crystal	symmetry	case	method	remark	result
Zr-Cu compound ZrCu₃	P6₃/mmc, No. 194	(0001) surface, film thickness 8.4 Å	optB88-vdW	-	average DOS within approximately ±0.2 eV of the Fermi level 0.761 states/eV per atom
Pd-Au compound PdAu₈	I4/mmm, No. 139	(110) surface, film thickness 18.2 Å	DFT-r2SCAN	-	average DOS within approximately ±0.2 eV of the Fermi level 0.302 states/eV per atom
Sc-Ir-Co compound Sc₃Ir₂Co	P-3m1, No. 164	(10-10) surface, film thickness 3.9 Å	DFT-PBEsol	-	average DOS within approximately ±0.2 eV of the Fermi level 0.687 states/eV per atom; largest local magnetic moment (spin contribution) 0.000 Bohr magnetons
Rh-Pd compound RhPd₅	P4/mmm, No. 123	(101) surface, film thickness 5.3 Å	r2SCAN+SOC	-	average DOS within approximately ±0.2 eV of the Fermi level 1.922 states/eV per atom
La3GaO	P4/mmm	(110) surface, 8.0 Å film	DFT-PBEsol	-	average DOS within approximately ±0.2 eV of the Fermi level 0.739 states/eV per atom
barium gallium germanide Ba₃Ga₂Ge₂	Immm, No. 71	(010) surface, film thickness 12.4 Å	DFT-PBEsol	-	average DOS within approximately ±0.2 eV of the Fermi level 0.636 states/eV per atom
Pt5Ag	P4/mmm	-	DFT-HSE06	-	average DOS within approximately ±0.2 eV of the Fermi level 1.012 states/eV per atom
Sr5Si4	C2/m	(010) surface, 4.8 Å film	DFT-HSE06	-	average DOS within approximately ±0.2 eV of the Fermi level 0.515 states/eV per atom
La-Au compound LaAu	Pnma, No. 62	-	DFT-PBEsol	-	average DOS within approximately ±0.2 eV of the Fermi level 0.809 states/eV per atom
Sr2Ag	-	(101) film, about 10 Å thick, with Ba for the outermost Sr	DFT-r2SCAN	-	average DOS within approximately ±0.2 eV of the Fermi level 0.951 states/eV per atom
lanthanum palladium nickel germanide LaPdNiGe₂	P4/nmm, No. 129	(100) surface, film thickness 8.4 Å	DFT-PBEsol	-	average DOS within approximately ±0.2 eV of the Fermi level 0.491 states/eV per atom
strontium phosphide Sr₂P	R-3m, No. 166	(11-20) surface, film thickness 11.1 Å	HISS	-	average DOS within approximately ±0.2 eV of the Fermi level 0.248 states/eV per atom
In-Sn compound In₈Sn₃	C2/m, No. 12	(110) surface, film thickness 13.0 Å	r2SCAN+D3(BJ)-ATM	doubtful	average DOS within approximately ±0.2 eV of the Fermi level 0.424 states/eV per atom
Pd-Au-Al compound PdAu₄Al	Amm2, No. 38	(010) surface, film thickness 4.0 Å	HISS+SOC	doubtful	average DOS within approximately ±0.2 eV of the Fermi level 0.348 states/eV per atom
W2ReS5Se	Cm	-	rev-vdW-DF2	-	average DOS within approximately ±0.2 eV of the Fermi level 0.457 states/eV per atom
barium gold silicide BaAu₃Si	I4mm, No. 107	(100) surface, film thickness 4.7 Å	DFT-r2SCAN	-	average DOS within approximately ±0.2 eV of the Fermi level 0.591 states/eV per atom
Zr-Au compound Zr₈Au	I4/mmm, No. 139	(100) surface, film thickness 19.1 Å	HISS	-	average DOS within approximately ±0.2 eV of the Fermi level 0.735 states/eV per atom
Pt-Ni-Cu compound PtNi₂Cu₃	Cm, No. 8	(010) surface, film thickness 3.9 Å	vdW-DF-C09	-	average DOS within approximately ±0.2 eV of the Fermi level 1.004 states/eV per atom; largest local magnetic moment (spin contribution) 0.690 Bohr magnetons
yttrium tungsten oxide YWO₄	Cmmm, No. 65	(010) surface, film thickness 10.3 Å	DFT-HSE06	-	average DOS within approximately ±0.2 eV of the Fermi level 0.233 states/eV per atom
Ba-Zn-In compound BaZnIn₃	I4mm, No. 107	-	SCAN+rVV10	-	average DOS within approximately ±0.2 eV of the Fermi level 0.345 states/eV per atom
Ca-Ga-Al compound Ca₃Ga₄Al₂	C2/m, No. 12	(010) surface, film thickness 8.8 Å	DFT-PBEsol	-	average DOS within approximately ±0.2 eV of the Fermi level 0.622 states/eV per atom
FePd2Au	P4/mmm	(110) surface, 7.8 Å film	DFT-r2SCAN	-	average DOS within approximately ±0.2 eV of the Fermi level 0.478 states/eV per atom; spin polarization near EF -43.26 %; largest local magnetic moment (spin contribution) 3.564 Bohr magnetons
rhodium zinc antimonide Rh₃Zn₂Sb	P-3m1, No. 164	(11-20) surface, film thickness 4.3 Å	r2SCAN+SOC	-	average DOS within approximately ±0.2 eV of the Fermi level 0.689 states/eV per atom
Hf4AuZnC2	P-6m2	(11-20) surface, 6.5 Å film	DFT-r2SCAN	-	average DOS within approximately ±0.2 eV of the Fermi level 0.578 states/eV per atom